Relaxed structures from a DFT study of interstitial B in MgZn7Se8 (F-43m)

They can include metastable forms and reference structures, such as a clean host or a free molecule. Learned potentials proposed many of the starting structures, and made any amorphous part.

A periodic cell (BMg4Se32Zn28, net moment 1 μB), relaxed in DD-RSH-CAM:
65
Lattice="0 11.4043 0 -11.4043 0 0 0 0 11.4043" pbc="T T T"
Se -4.242 1.382 1.308
Se -7.237 4.324 1.316
Se -1.37 4.265 1.315
Se -4.289 7.253 1.337
Se -9.968 1.455 1.442
Se -9.993 7.163 1.4
Se -7.155 9.997 1.409
Se -1.438 9.982 1.426
Zn -5.667 2.936 2.563
Zn -2.914 5.68 2.615
Zn -8.543 0.039 2.849
Zn -2.871 0.003 2.814
Zn -0.003 2.887 2.814
Zn -8.582 5.714 2.81
Zn -0.039 8.546 2.838
Zn -5.699 8.588 2.813
B -4.265 4.327 3.423
Se -7.1 1.544 4.123
Se -1.428 1.439 4.238
Se -9.96 4.272 4.223
Se -7.137 7.149 4.233
Se -1.531 7.11 4.151
Se -9.989 9.989 4.225
Se -4.268 9.984 4.226
Se -4.599 3.96 5.21
Mg -5.71 0.088 5.628
Zn -8.52 2.862 5.628
Mg -0.034 5.738 5.621
Zn -2.854 8.55 5.623
Zn -8.571 8.587 5.659
Zn -11.394 11.401 5.656
Zn -2.633 2.63 5.982
Zn -5.938 5.927 5.963
Se -9.96 1.437 7.054
Se -9.98 7.174 7.085
Se -7.152 10.004 7.07
Se -1.424 9.968 7.06
Se -7.261 4.288 7.221
Se -1.376 4.298 7.186
Se -4.266 7.216 7.158
Se -4.258 1.337 7.263
Zn -8.566 0.006 8.498
Zn -11.344 2.847 8.529
Zn -2.867 5.714 8.544
Zn -5.733 8.635 8.527
Zn -0.005 8.566 8.501
Zn -5.724 2.857 8.555
Zn -8.66 5.754 8.582
Zn -2.815 11.31 8.586
Se -1.41 1.432 9.889
Se -4.259 4.261 9.93
Se -7.187 7.208 9.893
Se -1.423 7.157 9.937
Se -9.962 9.967 9.905
Se -7.16 1.421 9.952
Se -10.008 4.285 9.973
Se -4.296 9.974 9.975
Zn -2.813 2.837 11.328
Mg -5.721 5.759 11.33
Mg -11.387 0.01 11.378
Zn -8.602 2.838 11.363
Zn -11.397 5.744 11.363
Zn -8.57 8.581 11.38
Zn -2.823 8.598 11.363
Zn -5.735 11.389 11.365

A periodic cell (BMg4Se32Zn28, charge -1), relaxed in DD-RSH-CAM:
65
Lattice="0 11.4043 0 -11.4043 0 0 0 0 11.4043" pbc="T T T"
Se -7.332 4.331 1.22
Se -4.257 1.339 1.254
Se -9.997 1.442 1.436
Se -1.412 4.292 1.359
Se -9.998 7.165 1.399
Se -4.257 7.215 1.395
Se -7.158 9.979 1.409
Se -1.452 9.989 1.432
Zn -5.624 3.053 2.43
Zn -8.539 0.049 2.841
Zn -2.887 0.034 2.816
Zn -0.028 2.892 2.805
Zn -8.569 5.708 2.803
Zn -5.688 8.572 2.815
Zn -0.017 8.578 2.827
Zn -2.939 5.652 2.865
B -4.328 4.284 3.438
Se -7.104 1.57 4.045
Se -9.96 4.27 4.216
Se -7.1 7.107 4.247
Se -1.472 7.178 4.194
Se -9.973 9.997 4.231
Se -4.279 10.007 4.234
Se -1.454 1.468 4.263
Se -4.753 3.751 5.249
Zn -11.4 0.018 5.641
Mg -5.697 0.192 5.602
Zn -8.48 2.86 5.602
Mg -11.399 5.759 5.63
Zn -8.529 8.579 5.638
Zn -2.845 8.594 5.637
Zn -5.816 5.821 5.925
Zn -2.691 2.744 5.981
Se -9.948 1.442 7.036
Se -7.123 10.032 7.03
Se -9.943 7.194 7.095
Se -4.245 7.219 7.141
Se -1.402 9.988 7.078
Se -7.279 4.296 7.24
Se -1.351 4.334 7.19
Se -4.219 1.314 7.31
Zn -11.351 2.839 8.5
Zn -5.72 2.853 8.539
Zn -2.866 5.719 8.546
Zn -5.735 8.627 8.485
Zn 0.001 8.559 8.504
Zn -8.559 11.399 8.472
Zn -8.652 5.753 8.604
Zn -2.799 11.296 8.628
Se -7.167 1.406 9.938
Se -1.4 1.448 9.9
Se -4.26 4.263 9.931
Se -7.163 7.212 9.893
Se -9.951 9.964 9.9
Se -10.05 4.289 9.955
Se -1.421 7.162 9.952
Se -4.296 9.928 9.968
Zn -8.661 2.808 11.314
Zn -5.743 11.352 11.338
Zn -2.816 2.846 11.354
Zn -0.02 5.723 11.393
Mg -5.705 5.761 11.364
Zn -8.563 8.566 11.377
Zn -2.845 8.569 11.399
Mg -11.398 11.399 11.37

A periodic cell (BMg4Se32Zn28, charge +2, net moment 1 μB), relaxed in DD-RSH-CAM with forces of up to 0.15 eV/Å left:
65
Lattice="0 11.4043 0 -11.4043 0 0 0 0 11.4043" pbc="T T T"
Zn -8.626 2.772 0.005
Zn -2.758 8.637 0.008
Zn -5.718 0.008 0.104
Zn -11.401 5.721 0.101
Mg -5.661 5.68 0.111
B -0.269 0.297 0.22
Zn -8.403 8.409 0.161
Zn -3.016 3.025 0.273
Se -10.246 1.284 1.288
Se -1.255 10.262 1.276
Se -4.319 1.429 1.549
Se -7.208 4.178 1.465
Se -1.42 4.334 1.549
Se -9.963 7.118 1.522
Se -4.162 7.225 1.47
Se -7.111 9.974 1.524
Zn -11.338 8.677 2.82
Zn -8.666 11.349 2.826
Zn -2.778 0.048 2.87
Zn -0.039 2.799 2.877
Zn -8.542 5.645 2.92
Zn -5.636 8.555 2.923
Zn -5.772 2.86 2.952
Zn -2.85 5.781 2.956
Se -7.258 1.4 4.263
Se -9.958 4.147 4.272
Se -4.267 4.279 4.321
Se -7.077 7.09 4.282
Se -1.386 7.271 4.262
Se -4.133 9.974 4.27
Se -1.414 1.428 4.372
Se -9.985 9.995 4.373
Mg -5.631 0.044 5.651
Mg -0.017 5.653 5.651
Zn -8.495 8.513 5.7
Zn -0.006 0.01 5.768
Zn -8.532 2.847 5.767
Zn -2.854 2.871 5.762
Zn -5.683 5.691 5.759
Zn -2.845 8.531 5.761
Se -9.871 7.016 7.065
Se -6.996 9.894 7.062
Se -4.225 1.456 7.224
Se -7.098 4.234 7.18
Se -1.435 4.244 7.222
Se -4.225 7.109 7.184
Se -9.994 1.357 7.351
Se -1.35 10.006 7.356
Zn -5.698 2.835 8.632
Zn -8.498 5.678 8.596
Zn -2.824 5.707 8.633
Zn -11.233 8.295 8.568
Zn -5.676 8.51 8.596
Zn -8.292 11.244 8.566
Zn -2.979 0 8.694
Zn 0 2.978 8.697
Mg -11.297 11.301 9.145
Se -9.664 9.67 9.876
Se -7.117 1.394 10.036
Se -4.241 4.253 10.004
Se -7.074 7.084 10.002
Se -1.383 7.128 10.04
Se -9.958 4.329 10.069
Se -4.321 9.968 10.078
Se -1.46 1.47 10.347
